Relaxed structures from a DFT study of interstitial H in amorphous In-Hf-Zn oxide (In:Hf:Zn = 3:1:2)

They can include metastable forms and reference structures, such as a clean host or a free molecule. Learned potentials proposed many of the starting structures, and made any amorphous part.

A periodic cell (HHf10In30O85Zn20, charge +1), relaxed in HSE06:
146
Lattice="12.2033 0 0 0 12.2033 0 0 0 12.2033" pbc="T T T"
O 6.568 8.354 0.441
In 10.109 5.466 0.631
O 8.245 1.4 0.687
O 11.459 10.869 0.658
Zn 2.935 1.911 0.791
O 3.078 5.444 0.864
In 12.001 2.713 1.243
O 1.394 8.62 1.187
H 11.472 11.685 1.193
O 2.41 12.126 1.188
Hf 1.069 6.079 1.251
O 8.268 6.258 1.314
In 6.561 0.384 1.495
O 5.175 1.985 1.461
In 5.04 9.093 1.494
O 7.81 10.74 1.519
O 11.409 6.922 1.608
In 8.287 8.452 1.641
Zn 8.732 2.912 1.652
O 5.756 5.667 1.73
In 11.656 9.033 1.83
O 10.357 3.861 1.993
O 0.719 4.375 2.246
O 5.187 10.972 2.342
O 11.901 1.068 2.518
O 2.569 2.191 2.672
Hf 3.991 5.871 2.668
O 7.528 3.717 2.864
O 4.084 7.963 2.895
Zn 2.219 8.812 2.919
O 9.828 9.188 2.865
O 1.998 6.558 3.097
In 2.11 0.197 3.168
Hf 7.318 5.738 3.226
Zn 4.455 2.268 3.303
In 8.704 11.183 3.269
O 7.399 0.812 3.422
O 7.332 7.83 3.429
Zn 1.775 3.632 3.697
O 0.187 8.773 3.845
O 3.656 4.304 3.928
O 2.875 10.359 3.933
O 9.281 5.915 4.008
In 10.729 4.358 4.233
O 5.47 6.047 4.213
O 9.703 2.428 4.327
In 10.436 7.67 4.292
Hf 4.941 10.981 4.312
O 3.921 0.521 4.36
Hf 11.378 1.126 4.433
Hf 7.597 2.479 4.501
O 10.17 11.711 4.546
O 7.217 10.646 4.611
Zn 1.098 7.159 4.738
O 0.902 0.042 4.835
O 0.215 3.034 4.756
O 5.503 2.57 5.012
Zn 3.995 7.698 5.081
O 7.168 4.502 5.247
O 11.717 6.212 5.218
In 7.238 8.652 5.346
O 5.081 9.226 5.421
Hf 5.079 4.531 5.5
In 1.62 10.417 5.687
O 9.43 8.69 5.799
O 2.208 8.3 5.921
Zn 10.433 10.408 6.004
O 3.792 6.104 6.248
O 5.573 11.863 6.16
O 8.028 1.768 6.404
O 10.138 4.292 6.397
In 7.67 11.838 6.445
In 4.099 1.112 6.465
O 2.905 2.819 6.528
O 11.396 1.365 6.689
O 7.074 7.023 6.722
In 8.312 5.336 6.758
O 12.139 10.12 6.817
In 0.846 2.572 6.851
Zn 9.811 2.498 6.991
O 3.057 11.271 7.029
In 11.5 5.71 7.337
O 7.264 9.741 7.295
O 1.023 4.544 7.366
In 5.155 10.188 7.427
O 9.47 11.379 7.39
Zn 5.344 6.7 7.558
O 5.238 4.605 7.663
Zn 8.826 8.285 7.688
In 3.04 4.559 7.842
In 2.452 7.754 7.919
O 9.567 6.485 8.023
Zn 10.718 0.329 8.311
O 4.607 8.34 8.261
Zn 7.677 2.041 8.448
O 7.906 4.059 8.429
O 0.273 7.315 8.386
O 7.141 0.115 8.501
O 4.378 1.443 8.498
In 12 9.408 8.705
Zn 2.73 11.085 8.93
O 9.633 1.866 9.03
O 3.184 6.242 9.039
Zn 8.242 10.708 8.959
O 1.018 1.872 9.165
O 1.937 9.293 9.197
O 9.827 9.247 9.27
Zn 6.263 4.497 9.418
O 11.36 4.807 9.358
O 4.674 10.81 9.43
Zn 2.998 2.061 9.663
O 11.597 11.43 9.684
In 9.243 5.018 9.792
In 5.657 0.496 9.872
O 2.607 3.98 9.982
O 7.434 6.194 10.247
O 7.231 9.383 10.174
In 5.223 8.898 10.285
In 0.522 3.605 10.359
In 11.985 6.698 10.411
O 6.953 2.133 10.458
Zn 8.591 7.915 10.528
O 2.065 11.405 10.751
O 8.968 11.72 10.835
In 0.532 0.589 10.902
O 11.982 8.899 10.879
Hf 3.419 5.645 10.999
O 10.015 6.587 11.03
Hf 9.081 1.737 11.073
O 5.246 4.486 11.098
O 4.753 7.085 11.119
Hf 10.414 10.324 11.084
O 3.996 1.452 11.247
O 1.685 6.85 11.365
In 1.834 9.104 11.381
O 9.198 3.769 11.516
O 11.027 1.573 11.7
Zn 7.534 10.531 11.772
O 5.904 11.721 11.818
Zn 5.546 2.722 11.871
O 1.285 2.335 11.975
O 12.172 4.957 11.975
O 3.874 9.516 11.964
In 3.786 11.624 12.011
In 6.484 6.2 12.086
O 9.31 9.046 12.102

A periodic cell (HHf10In30O85Zn20, charge +1), relaxed in r2SCAN:
146
Lattice="12.2033 0 0 0 12.2033 0 0 0 12.2033" pbc="T T T"
O 6.608 8.355 0.375
O 11.517 10.819 0.488
H 10.527 0.764 0.637
In 10.117 5.467 0.608
O 8.241 1.385 0.716
Zn 2.935 1.981 0.702
O 3.025 5.373 0.917
O 2.206 12.123 1.11
O 1.42 8.536 1.168
Hf 1.045 6.162 1.298
O 8.266 6.233 1.312
O 5.136 1.976 1.433
In 12.096 2.918 1.352
In 6.551 0.377 1.488
In 5.132 9.066 1.526
O 7.773 10.718 1.495
O 11.374 6.979 1.583
In 8.325 8.426 1.609
Zn 8.724 2.908 1.656
O 5.739 5.712 1.739
In 11.669 9.134 1.762
O 10.306 3.893 1.996
O 5.1 11.028 2.264
O 2.523 2.297 2.548
O 0.565 4.558 2.546
O 12.02 1.219 2.601
Hf 3.982 5.89 2.68
O 7.499 3.741 2.839
O 9.831 9.238 2.838
O 4.103 7.99 2.917
Zn 2.237 8.86 2.894
In 1.987 0.311 3.134
O 2.022 6.626 3.1
In 8.723 11.188 3.233
Zn 4.43 2.304 3.269
Hf 7.303 5.748 3.254
O 7.404 0.835 3.404
O 7.276 7.859 3.375
Zn 1.795 3.67 3.785
O 0.201 8.837 3.799
O 3.65 4.305 3.921
O 2.854 10.425 3.878
O 9.253 5.957 4.062
In 10.824 4.421 4.168
O 5.451 6.048 4.249
O 3.859 0.59 4.293
O 9.722 2.48 4.289
In 10.457 7.729 4.265
Hf 4.893 11.038 4.264
Hf 11.358 1.171 4.5
Hf 7.613 2.502 4.479
O 7.189 10.673 4.542
O 10.137 11.754 4.569
Zn 1.11 7.223 4.725
O 0.269 3.031 4.827
O 0.897 0.081 4.875
O 5.514 2.573 4.975
Zn 4.019 7.712 5.059
O 7.146 4.509 5.25
O 11.737 6.26 5.179
In 7.238 8.699 5.311
O 5.057 9.28 5.385
Hf 5.039 4.507 5.528
In 1.623 10.45 5.666
O 9.434 8.743 5.783
O 2.229 8.348 5.877
Zn 10.42 10.466 6.045
O 5.564 11.908 6.1
O 3.804 6.169 6.294
In 4.116 1.16 6.443
O 8.062 1.793 6.38
O 3.036 2.946 6.438
O 10.198 4.277 6.371
In 7.687 11.856 6.409
O 11.396 1.364 6.698
In 8.377 5.342 6.69
O 7.165 7.076 6.724
O 12.14 10.155 6.803
In 0.903 2.598 6.868
Zn 9.847 2.498 7.018
O 3.06 11.311 7.042
O 7.253 9.811 7.248
O 1.112 4.616 7.302
In 11.554 5.705 7.293
In 5.128 10.209 7.399
O 9.499 11.457 7.441
Zn 5.425 6.72 7.507
O 5.274 4.641 7.677
Zn 8.857 8.264 7.66
In 3.086 4.511 7.944
In 2.502 7.684 7.854
O 9.616 6.45 8.016
O 4.648 8.314 8.244
O 0.311 7.316 8.315
Zn 10.862 0.348 8.392
Zn 7.68 2.061 8.388
O 7.918 4.039 8.394
O 7.142 0.169 8.478
O 4.394 1.505 8.493
In 12.051 9.42 8.687
O 1.074 1.953 8.932
Zn 8.266 10.726 8.927
Zn 2.689 11.085 8.942
O 9.677 1.88 9.078
O 3.139 6.216 9.116
O 2.003 9.246 9.153
O 9.832 9.206 9.203
Zn 6.293 4.579 9.403
O 11.438 4.777 9.367
O 4.658 10.8 9.414
Zn 2.906 1.92 9.632
In 9.292 4.968 9.749
In 5.631 0.472 9.846
O 11.668 11.437 9.777
O 2.646 3.901 10.084
O 7.243 9.377 10.117
O 7.459 6.169 10.222
In 0.545 3.483 10.336
In 12.015 6.679 10.332
In 5.228 8.874 10.281
O 6.945 2.101 10.501
Zn 8.615 7.897 10.466
O 12.009 8.819 10.799
O 2.109 11.281 10.803
O 8.946 11.703 10.811
Hf 8.93 1.705 11.023
Hf 3.407 5.602 11.049
O 10.047 6.542 10.996
Hf 10.433 10.289 11.041
O 5.281 4.477 11.102
O 4.737 7.057 11.148
O 3.933 1.418 11.25
In 1.877 9.034 11.341
O 1.642 6.771 11.403
O 9.269 3.694 11.469
Zn 7.536 10.495 11.741
In 0.558 0.12 11.754
O 5.913 11.724 11.791
Zn 5.509 2.718 11.858
O 1.136 2.185 11.958
O 3.914 9.478 12.008
O 10.852 1.306 12.103
O 0.012 4.776 12.132
In 6.503 6.188 12.08
O 9.312 8.998 12.058
In 3.809 11.582 12.091

A periodic cell (HHf10In30O85Zn20, charge +1), relaxed in HSE06:
146
Lattice="12.2033 0 0 0 12.2033 0 0 0 12.2033" pbc="T T T"
O 6.592 8.353 0.422
O 11.533 10.794 0.488
H 10.514 0.755 0.628
In 10.138 5.494 0.634
O 8.244 1.382 0.711
Zn 2.94 1.983 0.718
O 3.052 5.417 0.901
O 2.233 12.126 1.126
O 1.421 8.555 1.163
Hf 1.07 6.17 1.29
O 8.278 6.251 1.304
O 5.151 1.972 1.429
In 12.111 2.949 1.365
In 6.558 0.379 1.485
In 5.094 9.102 1.497
O 7.778 10.728 1.508
Zn 8.726 2.947 1.597
O 11.402 6.986 1.557
In 8.315 8.442 1.62
O 5.763 5.697 1.731
In 11.67 9.122 1.774
O 10.328 3.902 1.994
O 5.115 11.027 2.283
O 0.615 4.569 2.524
O 12.033 1.243 2.582
O 2.546 2.286 2.571
Hf 4.012 5.903 2.675
O 7.53 3.74 2.838
O 9.834 9.228 2.832
O 4.129 7.997 2.901
Zn 2.24 8.842 2.898
In 2.027 0.308 3.146
O 2.046 6.646 3.101
Hf 7.336 5.754 3.237
In 8.71 11.189 3.247
Zn 4.451 2.304 3.27
O 7.412 0.833 3.399
O 7.337 7.851 3.416
Zn 1.808 3.674 3.788
O 0.185 8.81 3.793
O 3.666 4.324 3.921
O 2.859 10.411 3.892
O 9.296 5.947 4.009
In 10.808 4.415 4.2
O 5.485 6.044 4.225
O 3.868 0.582 4.311
O 9.735 2.478 4.319
In 10.443 7.724 4.268
Hf 4.899 11.031 4.277
Hf 11.383 1.169 4.477
Hf 7.621 2.501 4.468
O 10.171 11.748 4.521
O 7.195 10.679 4.569
Zn 1.093 7.209 4.725
O 0.899 0.058 4.844
O 0.266 3.041 4.825
O 5.529 2.591 4.958
Zn 3.999 7.73 5.063
O 11.718 6.261 5.199
O 7.178 4.515 5.251
In 7.24 8.7 5.33
O 5.065 9.276 5.392
Hf 5.07 4.525 5.509
In 1.621 10.444 5.669
O 9.432 8.739 5.782
O 2.217 8.336 5.892
Zn 10.424 10.473 6.019
O 5.545 11.905 6.116
O 3.828 6.162 6.263
O 8.044 1.78 6.377
O 10.181 4.285 6.385
In 7.66 11.852 6.429
In 4.089 1.143 6.457
O 3.006 2.915 6.469
O 11.411 1.361 6.687
In 8.353 5.319 6.744
O 7.169 7.069 6.737
O 12.139 10.127 6.789
Zn 9.843 2.475 6.95
In 0.886 2.615 6.885
O 3.041 11.305 7.04
O 1.105 4.63 7.285
In 11.542 5.702 7.306
O 7.223 9.811 7.253
In 5.113 10.214 7.4
O 9.478 11.444 7.41
Zn 5.406 6.739 7.499
O 5.271 4.651 7.671
Zn 8.875 8.238 7.65
In 3.079 4.539 7.905
In 2.474 7.71 7.873
O 9.613 6.426 8.034
O 4.618 8.334 8.235
O 0.294 7.318 8.325
Zn 10.827 0.336 8.379
Zn 7.693 2.049 8.391
O 7.919 4.038 8.431
O 7.137 0.154 8.488
O 4.383 1.469 8.498
In 12.023 9.418 8.679
O 1.073 1.988 8.941
Zn 8.252 10.698 8.924
Zn 2.669 11.084 8.948
O 9.661 1.861 9.072
O 3.143 6.228 9.085
O 9.803 9.188 9.205
O 1.971 9.257 9.164
Zn 6.289 4.592 9.41
O 11.445 4.776 9.382
O 4.637 10.807 9.413
Zn 2.915 1.957 9.629
O 11.635 11.387 9.731
In 5.632 0.465 9.844
In 9.301 4.952 9.783
O 2.642 3.932 10.067
O 7.21 9.366 10.133
O 7.475 6.157 10.255
In 12.012 6.677 10.337
In 5.206 8.888 10.261
In 0.558 3.493 10.35
O 6.941 2.08 10.499
Zn 8.611 7.889 10.482
O 11.992 8.808 10.791
O 2.066 11.292 10.82
O 8.939 11.683 10.808
Hf 8.929 1.677 11.019
Hf 3.413 5.621 11.029
O 10.059 6.522 11.011
Hf 10.438 10.284 11.04
O 5.271 4.487 11.102
O 4.751 7.071 11.119
O 3.922 1.426 11.254
In 1.844 9.05 11.342
O 1.646 6.785 11.385
O 9.27 3.665 11.482
Zn 7.533 10.488 11.747
In 0.565 0.125 11.84
Zn 5.513 2.718 11.849
O 5.893 11.724 11.796
O 1.126 2.191 11.982
O 3.892 9.493 11.984
O 10.852 1.258 12.079
O 0.031 4.786 12.128
In 6.495 6.211 12.084
O 9.288 9.006 12.055
In 3.793 11.594 12.051

A periodic cell (HHf10In30O85Zn20, charge +1), relaxed in r2SCAN:
146
Lattice="12.2033 0 0 0 12.2033 0 0 0 12.2033" pbc="T T T"
O 6.56 8.35 0.404
O 11.577 10.774 0.478
Zn 3.085 1.918 0.608
In 10.105 5.495 0.637
O 8.304 1.373 0.754
O 3.104 5.458 0.894
O 2.285 12.105 1.143
In 11.941 2.776 1.221
Hf 1.072 6.016 1.232
O 1.437 8.46 1.193
O 8.255 6.255 1.338
O 5.174 1.981 1.407
In 6.582 0.362 1.469
Zn 8.686 3.034 1.535
O 7.822 10.723 1.501
In 8.281 8.457 1.624
In 5.051 8.99 1.556
O 11.428 6.876 1.667
In 11.657 9.043 1.719
O 5.731 5.708 1.758
O 10.353 3.93 2.069
O 0.942 4.202 2.206
H 2.026 3.089 2.342
O 5.134 10.956 2.267
O 2.65 2.311 2.452
O 12.123 1.177 2.609
Hf 3.968 5.867 2.709
O 9.843 9.197 2.833
O 7.524 3.75 2.851
O 3.92 7.947 2.93
Zn 2.158 8.993 2.896
In 2.003 0.34 3.148
O 1.916 6.293 3.243
In 8.759 11.212 3.231
Zn 4.498 2.349 3.273
Hf 7.275 5.761 3.27
O 7.329 0.818 3.428
O 7.21 7.879 3.377
O 0.234 8.845 3.762
O 2.844 10.489 3.908
O 3.635 4.27 3.953
Zn 1.637 4.28 4.079
O 9.199 5.986 4.082
O 3.894 0.634 4.235
In 10.633 4.389 4.248
O 9.697 2.414 4.296
O 5.427 6.057 4.26
In 10.447 7.716 4.264
Hf 4.927 11.068 4.251
Hf 11.386 1.193 4.489
Hf 7.597 2.485 4.485
O 10.238 11.735 4.512
O 7.24 10.682 4.56
Zn 1.088 7.282 4.73
O 0.21 3.168 4.784
O 0.981 0.22 4.965
O 5.514 2.581 5.01
Zn 3.982 7.742 5.07
O 11.715 6.245 5.16
O 7.13 4.514 5.253
In 7.227 8.706 5.323
O 5.046 9.303 5.354
Hf 5.027 4.52 5.554
In 1.642 10.521 5.716
O 9.431 8.733 5.785
O 2.211 8.389 5.883
Zn 10.423 10.458 6.021
O 5.559 11.917 6.093
O 3.77 6.182 6.282
In 4.147 1.2 6.43
O 8.03 1.794 6.398
O 3.033 2.964 6.434
O 10.115 4.26 6.387
In 7.677 11.859 6.426
O 11.381 1.386 6.673
O 7.139 7.081 6.743
In 0.91 2.57 6.834
In 8.302 5.321 6.764
O 12.139 10.121 6.78
Zn 9.81 2.475 7.061
O 3.071 11.337 7.089
O 1.095 4.62 7.177
O 7.222 9.806 7.25
In 11.515 5.668 7.292
In 5.103 10.236 7.409
O 9.504 11.446 7.412
Zn 5.386 6.739 7.521
O 5.259 4.673 7.681
Zn 8.859 8.226 7.655
In 2.477 7.694 7.849
In 3.034 4.515 7.942
O 9.599 6.419 8.036
O 4.618 8.341 8.235
O 0.296 7.268 8.316
Zn 10.861 0.325 8.381
O 7.899 4.015 8.441
O 7.158 0.108 8.495
O 4.466 1.547 8.466
Zn 7.686 2.021 8.482
In 12.017 9.372 8.674
O 1.114 1.907 8.881
Zn 8.276 10.675 8.914
Zn 2.649 11.084 8.982
O 9.678 1.868 9.074
O 3.139 6.224 9.093
O 1.965 9.24 9.155
O 9.804 9.175 9.196
O 11.416 4.676 9.347
Zn 6.274 4.58 9.41
O 4.631 10.804 9.45
Zn 2.954 1.942 9.593
O 11.643 11.347 9.709
In 9.277 4.911 9.81
In 5.656 0.464 9.856
O 2.598 3.898 10.046
O 7.247 9.36 10.136
O 7.462 6.151 10.241
In 12.025 6.576 10.331
In 5.23 8.87 10.281
In 0.462 3.313 10.362
O 7.018 2.049 10.516
Zn 8.631 7.873 10.465
O 11.989 8.74 10.808
O 2.054 11.255 10.844
O 9 11.691 10.854
Hf 3.421 5.578 11.013
O 10.049 6.515 10.993
Hf 9.114 1.621 11.106
O 5.276 4.445 11.105
O 4.767 7.025 11.087
Hf 10.473 10.261 11.056
O 4.015 1.348 11.167
O 1.655 6.727 11.392
In 1.84 9.001 11.35
O 9.182 3.724 11.614
Zn 7.558 10.484 11.743
In 0.558 0.159 11.84
O 11.069 1.578 11.762
Zn 5.64 2.69 11.829
O 5.93 11.679 11.809
O 1.317 2.19 11.991
O 3.885 9.419 12.007
In 3.817 11.52 12.045
O 12.161 4.804 12.056
In 6.497 6.182 12.091
O 9.322 8.971 12.072

A periodic cell (HHf10In30O85Zn20, charge +1), relaxed in HSE06:
146
Lattice="12.2033 0 0 0 12.2033 0 0 0 12.2033" pbc="T T T"
O 6.541 8.342 0.462
O 11.586 10.738 0.477
Zn 3.08 1.921 0.6
In 10.11 5.492 0.643
O 8.267 1.391 0.745
O 3.122 5.491 0.877
O 2.303 12.111 1.145
In 11.944 2.786 1.211
Hf 1.084 6.008 1.218
O 1.434 8.473 1.181
O 8.264 6.263 1.334
O 5.177 1.979 1.401
In 6.572 0.361 1.473
In 5.004 9.028 1.525
O 7.825 10.734 1.519
Zn 8.706 3.015 1.567
O 11.447 6.866 1.63
In 8.271 8.469 1.639
In 11.655 9.019 1.726
O 5.748 5.693 1.753
O 10.369 3.93 2.066
O 0.97 4.194 2.184
H 2.026 3.077 2.332
O 5.146 10.952 2.29
O 2.652 2.307 2.446
O 12.146 1.194 2.602
Hf 3.987 5.872 2.699
O 9.85 9.175 2.83
O 7.535 3.744 2.871
O 3.929 7.951 2.913
Zn 2.148 8.977 2.902
In 2.02 0.344 3.149
O 1.931 6.287 3.242
In 8.743 11.219 3.248
Zn 4.503 2.356 3.266
Hf 7.298 5.765 3.257
O 7.342 0.826 3.423
O 7.28 7.865 3.428
O 0.231 8.816 3.748
O 3.66 4.269 3.941
O 2.844 10.483 3.915
Zn 1.652 4.275 4.055
O 9.231 5.96 4.051
O 3.89 0.64 4.24
O 5.447 6.054 4.239
O 9.705 2.413 4.304
In 10.632 4.378 4.266
In 10.419 7.704 4.27
Hf 4.914 11.066 4.262
Hf 11.405 1.191 4.478
Hf 7.603 2.483 4.497
O 10.256 11.734 4.474
O 7.245 10.692 4.586
Zn 1.069 7.267 4.731
O 0.217 3.176 4.783
O 0.974 0.186 4.935
O 5.521 2.587 5.02
Zn 3.97 7.755 5.068
O 11.693 6.254 5.177
O 7.146 4.518 5.266
In 7.226 8.717 5.347
O 5.05 9.303 5.355
Hf 5.049 4.539 5.543
In 1.641 10.515 5.718
O 9.428 8.732 5.786
O 2.204 8.374 5.89
Zn 10.428 10.464 5.999
O 5.542 11.922 6.097
O 3.795 6.174 6.259
In 4.169 1.231 6.42
O 8.029 1.782 6.407
O 10.112 4.26 6.397
In 7.652 11.856 6.447
O 3.021 2.962 6.454
O 11.401 1.39 6.663
In 0.904 2.596 6.846
In 8.295 5.303 6.794
O 7.155 7.079 6.758
O 12.139 10.096 6.765
Zn 9.817 2.462 7.046
O 3.059 11.312 7.086
O 1.095 4.637 7.176
In 11.513 5.669 7.298
O 7.177 9.816 7.255
In 5.072 10.253 7.405
O 9.483 11.43 7.384
Zn 5.382 6.763 7.516
Zn 8.881 8.195 7.645
O 5.264 4.692 7.682
In 3.04 4.554 7.91
In 2.455 7.724 7.863
O 9.606 6.393 8.043
O 4.594 8.364 8.225
O 0.281 7.275 8.318
Zn 10.823 0.307 8.371
O 7.155 0.097 8.508
O 4.477 1.524 8.453
Zn 7.703 2.01 8.503
O 7.914 4.017 8.466
In 11.99 9.368 8.662
O 1.131 1.952 8.877
Zn 8.251 10.643 8.91
Zn 2.623 11.079 8.985
O 9.681 1.851 9.081
O 3.136 6.245 9.071
O 1.935 9.245 9.168
O 9.771 9.154 9.197
Zn 6.283 4.595 9.419
O 11.435 4.686 9.354
O 4.607 10.82 9.454
Zn 2.978 1.971 9.57
O 11.606 11.3 9.668
In 9.295 4.903 9.827
In 5.659 0.465 9.858
O 2.625 3.928 10.024
O 7.213 9.355 10.159
O 7.48 6.142 10.274
In 12.02 6.585 10.328
In 5.206 8.89 10.259
In 0.521 3.358 10.351
O 7.016 2.039 10.512
Zn 8.624 7.867 10.485
O 11.971 8.731 10.795
O 2.007 11.262 10.855
O 8.998 11.679 10.863
Hf 3.433 5.606 10.996
O 10.063 6.499 11.004
Hf 9.13 1.609 11.125
O 5.275 4.461 11.109
O 4.783 7.045 11.062
Hf 10.47 10.253 11.055
O 4.009 1.35 11.156
O 1.651 6.73 11.377
In 1.804 9.016 11.351
O 9.221 3.706 11.603
O 11.047 1.503 11.844
Zn 5.654 2.699 11.827
Zn 7.556 10.489 11.753
O 5.906 11.678 11.82
In 0.555 0.157 11.922
O 1.299 2.19 11.976
O 3.861 9.437 11.981
In 3.794 11.532 11.994
O 12.181 4.789 12.05
In 6.49 6.206 12.098
O 9.293 8.979 12.072

A periodic cell (HHf10In30O85Zn20, charge -1), relaxed in r2SCAN:
146
Lattice="12.2033 0 0 0 12.2033 0 0 0 12.2033" pbc="T T T"
O 1.323 2.312 0.014
O 6.662 8.286 0.35
O 11.581 10.841 0.419
O 8.323 1.346 0.687
In 10.21 5.487 0.67
Zn 3.117 2.033 0.773
O 3.076 5.432 0.914
O 1.417 8.633 1.144
O 2.263 12.139 1.097
O 8.339 6.247 1.309
Hf 1.109 6.272 1.284
In 6.541 0.459 1.436
O 5.123 2.081 1.403
Zn 8.854 2.965 1.493
In 5.377 9.325 1.481
O 7.609 10.614 1.512
In 0.185 2.953 1.649
O 11.425 7.068 1.642
In 8.403 8.393 1.565
O 5.834 5.632 1.748
In 11.719 9.232 1.829
O 10.493 3.855 2.012
O 5.052 11.215 2.298
O 12.108 1.074 2.627
O 2.434 2.382 2.599
O 0.713 4.744 2.612
Hf 4.085 5.991 2.632
O 4.309 8.086 2.72
Zn 2.496 8.886 2.719
O 7.709 3.809 2.76
O 9.844 9.304 2.808
In 1.971 0.331 3.091
O 2.145 6.846 3.05
In 8.643 11.194 3.21
O 7.458 0.857 3.314
Zn 4.336 2.394 3.258
Hf 7.361 5.778 3.269
O 7.391 7.89 3.4
O 2.793 10.444 3.823
O 3.623 4.478 3.906
O 0.167 8.89 3.898
Zn 1.835 3.793 3.984
O 9.345 5.993 3.983
O 9.726 2.474 4.235
In 10.836 4.45 4.185
O 3.726 0.663 4.289
O 5.482 6.157 4.253
In 10.467 7.763 4.284
Hf 4.81 11.12 4.295
Hf 7.622 2.552 4.371
Hf 11.259 1.244 4.491
O 7.078 10.761 4.54
O 10.149 11.743 4.468
O 5.618 2.752 4.607
Zn 1.106 7.145 4.633
O 0.219 3.01 4.687
O 0.852 12.149 4.913
Zn 4.099 7.649 5.075
O 7.238 4.577 5.203
O 11.761 6.241 5.221
In 7.189 8.761 5.33
O 4.986 9.311 5.326
In 1.482 10.126 5.521
H 1.338 0.43 5.633
Hf 5.076 4.519 5.557
O 2.244 8.191 5.828
O 9.374 8.767 5.755
Zn 10.337 10.511 5.994
O 5.329 12.034 6.122
O 7.977 1.85 6.324
O 10.18 4.226 6.33
O 3.675 3.271 6.366
O 3.863 6.192 6.354
In 7.479 11.958 6.405
In 3.629 1.122 6.534
O 11.302 1.291 6.644
O 12.018 9.953 6.7
In 8.367 5.289 6.765
O 7.282 7.142 6.783
Zn 9.789 2.472 7.017
O 2.889 11.038 6.996
In 1.006 2.161 7.14
O 7.037 9.918 7.182
O 1.127 4.261 7.263
In 11.645 5.485 7.313
O 9.339 11.44 7.346
In 4.945 10.246 7.379
Zn 5.513 6.765 7.563
Zn 8.991 8.105 7.598
O 5.477 4.794 7.709
In 2.552 7.637 7.835
In 3.105 4.447 7.963
O 9.723 6.333 8.016
Zn 10.712 0.249 8.348
O 0.37 7.151 8.305
O 4.64 8.323 8.251
O 7.099 0.167 8.486
O 4.212 1.429 8.539
Zn 7.666 2.052 8.466
O 7.997 4.015 8.455
In 12.002 9.248 8.605
Zn 8.164 10.59 8.786
Zn 2.536 11.067 8.928
O 9.639 1.836 9.002
O 3.127 6.156 9.098
O 9.75 9.105 9.129
O 1.962 9.185 9.13
O 0.941 1.744 9.284
Zn 6.349 4.612 9.426
O 11.45 4.664 9.42
O 4.541 10.825 9.444
O 11.6 11.218 9.512
In 5.591 0.495 9.83
Zn 2.824 1.941 9.764
In 9.325 4.959 9.824
O 2.576 3.889 10.113
O 7.211 9.419 10.113
O 7.509 6.188 10.233
In 5.208 8.893 10.283
In 12.086 6.557 10.36
O 6.981 2.083 10.483
Zn 8.632 7.904 10.454
In 0.283 3.26 10.582
O 11.984 8.736 10.752
O 1.981 11.286 10.808
O 9.045 11.714 10.819
Hf 9.156 1.636 11.047
Hf 3.409 5.567 11.031
O 10.096 6.536 11.028
Hf 10.525 10.283 10.987
O 5.305 4.484 11.101
O 4.762 7.03 11.077
O 3.987 1.396 11.26
In 1.845 9.065 11.303
O 1.722 6.838 11.404
O 11.132 1.603 11.523
O 9.24 3.713 11.575
Zn 7.624 10.557 11.697
Zn 5.621 2.723 11.8
O 5.926 11.711 11.793
In 0.566 0.278 11.871
O 9.305 9.056 11.998
O 3.938 9.493 12.016
In 3.775 11.575 11.98
O 0.057 4.923 12.145
In 6.512 6.188 12.077
